Formula	Symmetry	Case	Method	Remark	Result
bond breaking in a free CuO molecule to give neutral Cu and O atoms	-	-	PBE0-D3(BJ)//ωB97X-D3(BJ)	not checked against measurements	bond dissociation energy at 0 K 2.70 eV
clean Rh(111) surface	-	Cl atom (bonded to Al, and to Rh of the surface; one of 2 alike) of intact adsorbed AlCl3, adsorbed at a surface density of 1.01 × 10¹⁴ per cm²	PBEsol ΔSCF on r²SCAN+rVV10 geometries	its lab check passed, but had no case like this; at best metastable, as a reacted form is lower	core-level Cl 2p3/2 binding energy (from the Fermi level, calibrated to one measured line) 198.52 eV
2H-MoTe2 (P63/mmc) with Nb on 3.12% of the Mo sites (4.1×10²⁰ cm⁻³)	-	bulk layered crystal, periodic array of neutral dopants, at the undoped r2SCAN+rVV10 lattice, no spin-orbit coupling	LAK on r²SCAN+rVV10 geometries	not checked against measurements	band velocity relative to the undoped band's (corrected for the array's band folding, at the Fermi surface) 0.99; spectral weight kept by the unfolded band (at the Fermi surface) 78 %; share of the band on Nb (at the Fermi surface) 4.9 %; share of the band on the replaced atom before doping (at the Fermi surface) 2.4 %
gaseous CCl2Br⁻	-	singlet, anion of: bromodichloromethyl radical	ωB97X-D3(BJ)	-	Hirshfeld charge on the C atom -0.24 e; Hirshfeld charge on each Cl atom -0.24 e; Hirshfeld charge on the Br atom -0.29 e
silicon carbide	F-43m	C-site Al at the (111) ISF, -1 charge state, referenced to the corresponding bulk site on the energetically favored side of the polar fault	HSE06 on r²SCAN geometries (VASP)	not checked against measurements; uncertain by about 0.01 eV from the potential step across the fault	site energy (0.3 Å from the fault's middle towards the anion face, in hexagonal stacking) 0.126 eV; site energy (2.2 Å from the fault's middle towards the cation face, in hexagonal stacking) 0.291 eV; site energy (2.8 Å from the fault's middle towards the anion face, in cubic stacking) 0.004 eV
β-Si3N4(0001) (6.0 NH2/nm², 6.0 NH/nm²)	-	surface Si atom (bonded to 3 N, and to O of the adsorbate; 1.5 Å below the adsorbate-free surface's top heavy atom) beside reacted O3 (split into O2 (on Si) and H2NO (with NH2 from the slab, with no bond to the surface)), adsorbed at a surface density of 0.67 × 10¹⁴ per cm²	PBEsol ΔSCF on r²SCAN+rVV10 geometries	its lab check passed, but had no case like this; other products may be lower	core-level Si 2p3/2 binding energy (from the vacuum level of the adsorbate-free surface, calibrated to one measured line) 104.94 eV; core-level Si 2p3/2 binding-energy shift (relative to the substrate's own line) 0.39 eV
the aqueous cleavage of the Si-C bond of Si(OH)3-C≡CH (a cluster model of a low-k film, as made or after a plasma) by F⁻	-	3 further explicit waters, etchant at 1 mol/L, associative path	DLPNO-CCSD(T)/CBS//B3LYP-D4 plus ωB97M-V/SMD solvation	this method missed its lab check	Gibbs energy of the product complex relative to the separated reactants (25 °C) -30.8 kJ/mol
tetragonal (P42/nmc) HfO2 with Y on 18.8% of the cation sites and compensating vacancies on 4.69% of the O sites	-	stress-free, one quasi-random Hf26Y6O61 cell	HSE	not checked against measurements; the tetragonal cell is distorted, and is tetragonal only on average; nearer to cubic than to tetragonal	computed band gap (counting any defect levels) 5.90 eV
the reaction CH3CC* → CH2CC* + H* on Ni/Si-terminated NiSi(111)	-	-	harmonic transition-state theory on rev-vdW-DF2	this method missed its lab check on barriers	log10 of the forward rate constant in s⁻¹ (200 °C) 6.9; log10 of the forward rate constant in s⁻¹ (300 °C) 7.9; log10 of the forward rate constant in s⁻¹ (400 °C) 8.7; log10 of the backward rate constant in s⁻¹ (300 °C, per site at unit coverages) 5.2
m-ZrO2 (P21/c) with 12.5 cat.% Si clustered on adjacent cation sites	-	variable-cell relaxation to zero stress, Zr28Si4O64 supercell	r²SCAN+rVV10	the monoclinic phase is strongly distorted	mean Born effective charge of Si 4.02 e; mean Born effective charge of Zr 5.21 e; mean Born effective charge of O -2.53 e
amorphous In-Ga-Zn-O (In:Ga:Zn = 1:3:6)	-	O atom (bonded to 1 In, 1 Ga and 2 Zn; 3.17 Å from the defect) at an O vacancy holding two H (charge 0; as two H on metals; the missing O was bonded to 1 Ga and 3 Zn; nearest metals Zn at 2.0 Å, Zn at 2.1 Å, Ga at 2.6 Å, Zn at 2.8 Å and Zn at 3.3 Å)	HSE06 on r²SCAN geometries	such values missed their lab check; a learned potential made the glass	quadrupole coupling C_Q of ¹⁷O -3.28 MHz
wurtzite gallium nitride	-	Ir at the Ga position, total spin moment of 2 μB in the 0 charge state and 3 μB in the -1 charge state	HISS	such values missed their lab check	emission width at 0 K (hole capture at charge -1) 0.41 eV